Simulation summary

Ruddlesden–Popper O7Sr3Ti2, O-site Cl, 4e site at (0, 0, 0.31), most favorable growth conditions for the defect by r2SCAN with HSE06 band edges (remark: further charges may be stable) → ΔHf (EF = E_VBM + Eg/2) -0.80 eV
F8I2Pb5 (R3m, no. 160), holes by HSE06 + SOC → maximum power factor per unit relaxation time (PF/τ) for Seebeck magnitudes ≥ 100 μV/K at 300 K 2.7 ×10¹⁰ W/(m K² s), maximum power factor per unit relaxation time (PF/τ) for Seebeck magnitudes ≥ 100 μV/K at 600 K 5.3 ×10¹⁰ W/(m K² s)
cubic Rb2SnCl6(100)/cubic Bi12SiO20(100) by r2SCAN+rVV10 with HSE06 band edges → CBO (film relative to the substrate) -0.37 eV
cubic ZrW2(111)/orthorhombic PdF4(100) junction by r2SCAN+rVV10 (remark: this method failed a lab check: work of separation) → work of separation (WoS) 9.12 J/m²
PbI2 on SiH by r2SCAN+rVV10 with HSE06 band edges → CBO (top layer relative to the bottom layer) -1.667 eV
NS3Sm3 (Pnma, no. 62) by r2SCAN → formation energy per atom -2.25 eV per atom
B2F8Ge (C2, no. 5) by r2SCAN+rVV10 → Ge a-axis RMS displacement at 298 K 0.130 Å, root-mean-square displacement of germanium atoms along b at 298 K 0.125 Å, rms vibrational amplitude of germanium in the c direction at 298 K 0.148 Å, B a-axis RMS displacement at 298 K 0.115 Å, root-mean-square displacement of boron atoms along b at 298 K 0.120 Å, rms vibrational amplitude of boron in the c direction at 298 K 0.122 Å
Hf3S8V (C2/m, no. 12) by r2SCAN + SOC → m_orb(V) for M ∥ [0.46 0 1] -0.027 μ_B, V orbital magnetic moment (spin quantization axis along b) -0.021 μ_B